{"compound": "W6NiGa", "space_group": "Pm-3", "method": "PBEsol+DMFT", "largest lasting moment of a d shell in the paramagnet [μB]": 0.088, "largest instantaneous moment of a d shell [μB]": 1.099, "mass enhancement of the quasiparticles": 1.096}
{"compound": "Gd2CuO4", "space_group": "I4/mmm", "system": "-1.6% uniaxial strain along [100]", "method": "PBEsol+DMFT", "largest lasting moment of a d shell in the paramagnet [μB]": 0.220, "largest instantaneous moment of a d shell [μB]": 0.787, "mass enhancement of the quasiparticles": 1.937}
{"compound": "TiTaCo4Ag2", "space_group": "P-4m2", "method": "PBEsol+DMFT", "largest lasting moment of a d shell in the paramagnet [μB]": 0.288, "largest instantaneous moment of a d shell [μB]": 1.625, "mass enhancement of the quasiparticles": 1.555}
{"compound": "Hf2CoSi2", "space_group": "C2/m", "system": "+3% biaxial strain in the (001) plane", "method": "PBEsol+DMFT", "largest lasting moment of a d shell in the paramagnet [μB]": 0.206, "largest instantaneous moment of a d shell [μB]": 1.391, "mass enhancement of the quasiparticles": 1.191}
{"compound": "TiTa5NiPt", "space_group": "Pmm2", "method": "PBEsol+DMFT", "largest lasting moment of a d shell in the paramagnet [μB]": 0.078, "largest instantaneous moment of a d shell [μB]": 1.596, "mass enhancement of the quasiparticles": 1.101}
{"compound": "Mn3IrCu2Al3", "space_group": "P-62m", "system": "at 12 GPa", "method": "PBEsol+DMFT", "largest lasting moment of a d shell in the paramagnet [μB]": 3.171, "largest instantaneous moment of a d shell [μB]": 3.394}
{"compound": "Fe2Ni5Pd5", "space_group": "Pmmm", "system": "Pmmm-type order, 67% pairs of dissimilar atoms", "method": "PBEsol+DMFT", "largest lasting moment of a d shell in the paramagnet [μB]": 2.918, "largest instantaneous moment of a d shell [μB]": 3.039}
{"compound": "Co4Ni3Ga", "space_group": "I4/mmm", "system": "ε_biax = +0.5% in the (001) plane", "method": "PBEsol+DMFT", "largest lasting moment of a d shell in the paramagnet [μB]": 0.894, "largest instantaneous moment of a d shell [μB]": 1.618, "mass enhancement of the quasiparticles": 2.353}
{"compound": "AgCrTe2", "space_group": "Cm", "method": "PBEsol+DMFT", "remark": "not the ground state", "largest lasting moment of a d shell in the paramagnet [μB]": 3.449, "largest instantaneous moment of a d shell [μB]": 3.644}
{"compound": "Ti3V2N4", "space_group": "C2/m", "system": "under 4 GPa pressure", "method": "PBEsol+DMFT", "largest lasting moment of a d shell in the paramagnet [μB]": 0.109, "largest instantaneous moment of a d shell [μB]": 1.800, "mass enhancement of the quasiparticles": 1.230}
{"compound": "Au5Co", "space_group": "Cmmm", "method": "PBEsol+DMFT", "largest lasting moment of a d shell in the paramagnet [μB]": 1.844, "largest instantaneous moment of a d shell [μB]": 1.940}
{"compound": "VNb2Cr2N5", "space_group": "Imm2", "method": "PBEsol+DMFT", "largest lasting moment of a d shell in the paramagnet [μB]": 2.405, "largest instantaneous moment of a d shell [μB]": 2.752}
{"compound": "FeNi4PdSb", "space_group": "P4/mmm", "system": "on the lattice of FePt4PdSb", "method": "PBEsol+DMFT", "largest lasting moment of a d shell in the paramagnet [μB]": 2.881, "largest instantaneous moment of a d shell [μB]": 2.985}
{"compound": "Re4Fe2PtNi3", "space_group": "P4mm", "method": "PBEsol+DMFT", "largest lasting moment of a d shell in the paramagnet [μB]": 1.676, "largest instantaneous moment of a d shell [μB]": 2.211}
{"compound": "Nb2Co2GaBi", "space_group": "I-42d", "method": "PBEsol+DMFT", "largest lasting moment of a d shell in the paramagnet [μB]": 0.048, "largest instantaneous moment of a d shell [μB]": 1.736}
{"compound": "C38-type MnAlGe", "system": "ε_biax = -2.25% in the (001) plane", "method": "PBEsol+DMFT", "largest lasting moment of a d shell in the paramagnet [μB]": 1.823, "largest instantaneous moment of a d shell [μB]": 2.493}